{"compound": "Ga4V2Sc (101) surface", "space_group": "I4/mmm", "system": "8.0 Å film", "method": "DFT-r2SCAN", "N(E) within ~0.2 eV of EF [states/eV per atom]": 0.847}
{"compound": "NbCaBa2O6 (010) surface", "space_group": "C2/m", "system": "11.9 Å film", "method": "DFT (LDA)", "N(E) within ~0.2 eV of EF [states/eV per atom]": 0.925}
{"compound": "ordered Hf0.4Zr0.6N", "space_group": "I4/mmm", "method": "vdW-DF2", "N(E) within ~0.2 eV of EF [states/eV per atom]": 0.334}
{"compound": "Al2Cu2Ni", "system": "film with its surfaces parallel to the (0001) planes, about 10 Å thick (on the ordered crystal's own axes), with Mg for the outermost Al", "method": "DFT-HSE06", "N(E) within ~0.2 eV of EF [states/eV per atom]": 0.282, "spin polarization around the Fermi energy [%]": 1.27}
{"compound": "ScAu", "space_group": "Pm-3m", "system": "(110) surface, 14.2 Å film", "method": "r²SCAN+SOC", "N(E) within ~0.2 eV of EF [states/eV per atom]": 0.777}
{"compound": "Co3IrTe8", "space_group": "C2/m", "system": "two-dimensional (2D) nanosheet, 1 layer", "method": "MS-PBEl", "N(E) within ~0.2 eV of EF [states/eV per atom]": 0.441}
{"compound": "La5Ca (110) surface", "space_group": "P4/mmm", "system": "10.3 Å film", "method": "r²SCAN+SOC", "N(E) within ~0.2 eV of EF [states/eV per atom]": 1.675}
{"compound": "AlCo3 (110) surface", "space_group": "Fm-3m", "system": "4.0 Å film", "method": "DFT-PBEsol", "N(E) within ~0.2 eV of EF [states/eV per atom]": 1.182, "spin polarization around the Fermi energy [%]": -55.24, "largest local magnetic moment (spin contribution) [Bohr magnetons]": 1.785}
{"compound": "Pd2Au4In3", "system": "(001) film, about 8 Å thick (on the ordered crystal's own axes)", "method": "WC", "N(E) within ~0.2 eV of EF [states/eV per atom]": 0.338}
{"compound": "SrAuCuGe2", "space_group": "I-4m2", "system": "(100) surface, 8.7 Å film", "method": "DFT-HSE06", "remark": "doubtful", "N(E) within ~0.2 eV of EF [states/eV per atom]": 0.315}
{"compound": "Pd2Sc2Ge3 (010) surface", "space_group": "Cmcm", "system": "8.8 Å film", "method": "DFT-HSE06", "N(E) within ~0.2 eV of EF [states/eV per atom]": 0.422}
{"compound": "Mo2WO6 (001) surface", "space_group": "P4_2/mnm", "system": "8.1 Å film", "method": "DFT-r2SCAN", "N(E) within ~0.2 eV of EF [states/eV per atom]": 0.344}
{"compound": "ReMo2S4Se2", "space_group": "Cm", "system": "two-dimensional (2D) nanosheet, 2 layers", "method": "rev-vdW-DF2", "N(E) within ~0.2 eV of EF [states/eV per atom]": 0.624}
{"compound": "GaAgSc (100) surface", "space_group": "Immm", "system": "6.7 Å film", "method": "r²SCAN+D3(BJ)-ATM", "N(E) within ~0.2 eV of EF [states/eV per atom]": 0.914}
{"compound": "Cu2Ag5 (110) surface", "space_group": "I4/mmm", "system": "10.0 Å film", "method": "DFT-PBEsol", "N(E) within ~0.2 eV of EF [states/eV per atom]": 0.305}
{"compound": "AlAg2Y (110) surface", "space_group": "Fm-3m", "system": "11.9 Å film", "method": "DFT-PBEsol", "N(E) within ~0.2 eV of EF [states/eV per atom]": 0.497}
{"compound": "Zn2Rh4Sr3 (001) surface", "space_group": "C2/m", "system": "8.3 Å film", "method": "DFT-r2SCAN", "N(E) within ~0.2 eV of EF [states/eV per atom]": 0.923}
{"compound": "Fe4RuTi5", "space_group": "P4/mmm", "method": "DFT-PBEsol", "N(E) within ~0.2 eV of EF [states/eV per atom]": 0.324, "arithmetic mean of the Voigt and Reuss shear moduli [GPa]": 103.2, "aggregate Young's modulus Y (VRH) [GPa]": 266.9, "elastic stiffness coefficient c11 [GPa]": 418.9, "elastic stiffness coefficient c12 [GPa]": 113.0, "elastic stiffness coefficient c13 [GPa]": 113.2}
{"compound": "InAu5Y4 (110) surface", "space_group": "P4/mmm", "system": "7.5 Å film", "method": "HSE03", "remark": "doubtful", "N(E) within ~0.2 eV of EF [states/eV per atom]": 0.572}
{"compound": "CuZr2Hf (110) surface", "space_group": "P4/mmm", "system": "11.1 Å film", "method": "DFT-r2SCAN", "N(E) within ~0.2 eV of EF [states/eV per atom]": 1.203}
{"compound": "In8ZnAg3 (111) surface", "space_group": "Pm-3m", "system": "7.5 Å film", "method": "DFT-HSE06", "remark": "doubtful", "N(E) within ~0.2 eV of EF [states/eV per atom]": 0.340}
{"compound": "Co4Pt3Ni", "space_group": "Immm", "method": "HISS", "N(E) within ~0.2 eV of EF [states/eV per atom]": 0.270, "spin polarization around the Fermi energy [%]": -36.61, "largest local magnetic moment (spin contribution) [Bohr magnetons]": 2.423}
{"compound": "ordered Hf0.5Zr0.5Ga (110) surface", "space_group": "I4_1md", "system": "6.8 Å film", "method": "DFT-HSE06", "N(E) within ~0.2 eV of EF [states/eV per atom]": 0.592}
{"compound": "GaNi2Y2", "space_group": "Immm", "method": "DFT-r2SCAN", "N(E) within ~0.2 eV of EF [states/eV per atom]": 0.628}